Simulation summary

alpha-quartz SiO2 (space group P3221), F on O's site next to Ge on Si's site, in its lowest form at each charge by r²SCAN (remark: its two charges lie on unlike sites or axes; not checked against measurements) => transition level above valence band (0/-1) 3.83 eV, pressure coefficient of the transition level's height above the valence band (0/-1) -81 meV/GPa, pressure coefficient of the transition level's depth below the conduction band (0/-1) 174 meV/GPa
wurtzite AlN, complex of a Zr-for-Al substitution and a Ge-for-Al substitution, ground-state configuration in each charge state by r²SCAN (remark: the pair may not be bound; its two charges lie on unlike sites or axes; not checked against measurements) => transition level above valence band (+2/0) 3.28 eV, pressure coefficient of the transition level's height above the valence band (+2/0) 17 meV/GPa, pressure coefficient of the transition level's depth below the conduction band (+2/0) 25 meV/GPa
monoclinic HfO2 (space group P21/c), Sr on Hf's site next to interstitial H, in its lowest form at each charge by DD-r2SCAN (remark: the pair may not be bound; not checked against measurements) => transition level above valence band (-1/-3) 4.95 eV, pressure coefficient of the transition level's height above the valence band (-1/-3) 17 meV/GPa, pressure coefficient of the transition level's depth below the conduction band (-1/-3) -9 meV/GPa
4H-SiC (space group P63mc), Al on Si's site next to Mg on Si's site, in its lowest form at each charge by r²SCAN (remark: the spin is unsure; the pair may not be bound; its two charges lie on unlike sites or axes; not checked against measurements) => transition level above valence band (-1/-2) 0.76 eV, pressure coefficient of the transition level's height above the valence band (-1/-2) 2 meV/GPa, pressure coefficient of the transition level's depth below the conduction band (-1/-2) 0 meV/GPa
Si2CN4 (space group Aea2, No. 41), Ru-for-Si substitution by r2SCAN with HSE06 band edges (remark: less sure for a partly filled d or f shell; a charge may not be stable; the carriers may be the host's own; the host's gap may be too narrow) => transition level above valence band (+2/+1) 0.18 eV, transition level below conduction band (+2/+1) 5.59 eV
bixbyite In2O3 (space group Ia-3), Pd on In's site, on the In site with 6 O neighbours at a mean 2.18 Å, net spin 0 μB at charge +1 and 1 μB at charge 0 by DD-r2SCAN => transition level above valence band (+1/0) 2.57 eV, transition level below conduction band (+1/0) 0.95 eV
InAl3As4 (space group P-43m, No. 215), P-for-Al substitution, chemically ordered alloy by r2SCAN with HSE06 band edges (remark: a charge may not be stable) => transition level above valence band (-1/-2) 2.14 eV, transition level below conduction band (-1/-2) 0.01 eV
alpha-Al2O3 (space group R-3c, No. 167), N interstitial, overall spin moment 0 μB when the defect charge is +3, 1 μB when it is +2 by HSE06 (remark: the same atoms are lower as another defect) => transition level above valence band (+3/+2) 1.43 eV, transition level below conduction band (+3/+2) 6.68 eV
diamond cubic Si (space group Fd-3m, No. 227), complex of an O interstitial and a substitutional Al atom, overall spin moment 0 μB when the defect charge is +1, 1 μB when it is 0 by HISS (remark: one charge is never the lowest (negative U); this method missed its lab check) => transition level above valence band (+1/0) 0.43 eV, transition level below conduction band (+1/0) 1.00 eV
hexagonal InN, Li interstitial by r2SCAN with HSE06 band edges + a hydrogenic model with r2SCAN's band mass (remark: an unsure finite-size correction; a lower state may be missing; this method missed its lab check) => transition level above valence band (+1/0) 0.67 eV, transition level below conduction band (+1/0) 0.01 eV
substitutional point defect Mn_B in an unsupported h-BN monolayer by r2SCAN+rVV10 (remark: such values missed their lab check) => transition level above valence band (+1/0) 0.58 eV, transition level relative to the vacuum level (+1/0) -5.47 eV, transition level above valence band (0/-1) 3.19 eV, transition level relative to the vacuum level (0/-1) -2.86 eV
Bi3SbTe6 (space group R-3m, No. 166), Cr interstitial, chemically ordered alloy by HSE06 (remark: a lower state may be missing; spin-orbit coupling matters here, and is left out; less sure for a partly filled d or f shell; this method missed its lab check) => transition level above valence band (+2/+1) 0.34 eV, transition level below conduction band (+2/+1) 0.38 eV
Zn4SeS3 (space group P-43m, No. 215), Ta-for-Zn substitution, chemically ordered alloy by HSE06 (remark: spin-orbit coupling matters here, and is left out; less sure for a partly filled d or f shell; the host's gap may be too narrow) => transition level above valence band (+3/+2) 0.62 eV, transition level below conduction band (+3/+2) 2.41 eV, transition level above valence band (+2/+1) 1.14 eV, transition level below conduction band (+2/+1) 1.89 eV
zinc blende GeSi, Na-for-Ge substitution by DD-RSH-CAM (remark: not converged with the cell's size) => transition level above valence band (0/-1) 0.46 eV, transition level below conduction band (0/-1) 0.54 eV
cubic Sc2O3, complex of a F-for-O substitution and an Al-for-Sc substitution, ground-state configuration in each charge state by r²SCAN (remark: one charge would lose its carrier to a band; not checked against measurements) => transition level above valence band (+1/0) 4.45 eV, pressure coefficient of the transition level's height above the valence band (+1/0) 8 meV/GPa, pressure coefficient of the transition level's depth below the conduction band (+1/0) 1 meV/GPa
ferroelectric LiTaO3 (space group R3c), Cu on Ta's site by HSE06 (remark: less sure for a partly filled d or f shell; the carriers may be the host's own; a charge may not be stable; the host's gap is unsure; this method missed its lab check) => transition level above valence band (+4/+3) 0.72 eV, transition level below conduction band (+4/+3) 4.71 eV